Computed values

formula  symmetry  case  theory  result
Lu2Sc2Ni2C5  #25  -  r²SCAN  ρ_calc 7.48 g/cm^3; E_compound − E_competing phases -10 meV atom⁻¹; cohesive energy 6.36 eV atom⁻¹; electronic density of states at the Fermi level N(EF) 0.21 per eV per atom
NaNiF2  P4/mmm  start: HSE06  DFT (HSE06)  bandgap of the HSE06 calculation used as input to G0W0 1.94 eV
Co8H  #225  -  r²SCAN  highest magnetic moment on any atom 2.05 Bohr magnetons; magnetization 1.90 T; modulus of the electron spin polarization P(EF) 68 %; E(lowest non-FM order) − E(FM) 108 meV per magnetic atom
K2CrTe2  #12  -  r2SCAN+rVV10  ρ_calc 3.61 g/cm^3; E_compound − E_competing phases 47 meV atom⁻¹; cohesive energy 2.99 eV atom⁻¹
Cr5F13  C2/m  -  r2SCAN+U  ρ_calc 3.71 g/cm^3; E_compound − E_competing phases 38 meV atom⁻¹
Au2PbP2  #63  -  r²SCAN  total magnetic moment per atom 0.0 μ_B/atom
FeCo2Ir2  #166  -  r²SCAN  ρ_calc 14.52 g/cm^3; cohesive energy 5.66 eV atom⁻¹; electronic density of states at the Fermi level N(EF) 0.753 per eV per atom
CsK2Au3Bi2  #166  -  r2SCAN+rVV10  incompressibility 23 GPa